Calculated properties

Calculations on C26H12F6P2S4 (P-1) with rVV10 (remark: without LO-TO splitting) yield a highest zone-center phonon of 3145 cm⁻¹.
With DFT (PBEsol), we obtain for Ti$_5$Rh$_4$Pt (P4/mmm) (remark: without LO-TO splitting) a highest zone-center phonon of 289 cm⁻¹.
Calculations on Mo$_2$WAl (P4/mmm) with PET-MAD-S 1.6 (machine-learned potential) (remark: without LO-TO splitting) yield a highest zone-center phonon of 317 cm⁻¹.
Calculations on InPbBi (Cm) with r2SCAN meta-GGA (remark: without LO-TO splitting) yield a highest zone-center phonon of 103 cm⁻¹.